Crystal & System & Theory & Remark & Result \\
\hline
Cl atom transfer from adsorbed AlHCl to the Al-terminated RuAl(100) surface, leaving AlH* & - & rev-vdW-DF2 & this method puts whole depositions too far uphill & energy change of the surface reaction, each species adsorbed on its own 0.17 eV \\
Si(100)(2×1)-H, one H atop each dimer atom & etch step (*Si)2(*SiH)SiH + F2(g) → (*Si)2(*SiH)SiF + HF(g) (F2 replacing H), surface unit cell of 1.18 nm² & ωB97M-V//r2SCAN+rVV10 with a CCSD(T) cluster correction & not checked against measurements & ΔE_r from isolated reactants to desorbed products -6.76 eV; reaction energy to the adsorbed products, referenced to the separated reactants, excluding desorption -7.11 eV; desorption energy of the gaseous reaction product 0.36 eV \\
reaction PH* → H* + P* on Ni/Si-terminated NiSi(010) (axes b < a < c) & - & optB88-vdW//rev-vdW-DF2 & not checked against measurements & energy change of the surface reaction, each species adsorbed on its own -0.48 eV \\
Ti(CH3)I3* → TiI3* + CH3* on Al-terminated Al3Ti(110) & - & rev-vdW-DF2 & this method puts whole depositions too far uphill & energy change of the surface reaction, each species adsorbed on its own 0.10 eV \\